Computed values

According to r2SCAN+rVV10, Ca2AuBi (Fm-3m, cubic) has a bulk over shear modulus of 1.72, a longitudinal sound speed of 3.37 km/s, a transverse sound speed of 1.93 km/s, a mean sound speed of 2.14 km/s, a Debye temperature of 213 K and a minimum lattice thermal conductivity of 0.45 W/(m K).
According to GW (G0W0 from r2SCAN), arsenopyrite-type FeAsTe has a calculated least direct gap of 1.04 eV, a quasiparticle weight at valence top of 0.67, a quasiparticle weight at conduction bottom of 0.69, a calculated band gap with spin-orbit coupling of 0.97 eV and a calculated least direct gap with spin-orbit coupling of 1.03 eV.
According to r2SCAN+U shifted to the HSE06 gap, LiBaNiF6 (Cc, monoclinic) has a refractive index at long wavelengths of 1.54, an electronic permittivity of 2.37, a refractive index at 589 nm of 1.56, a birefringence at long wavelengths of 0.048, a birefringence at 589 nm of 0.054 and a Abbe number of 26.
According to r²SCAN, LiLuSn (P6_3mc, hexagonal) has a volume of 21.8 Å³/atom.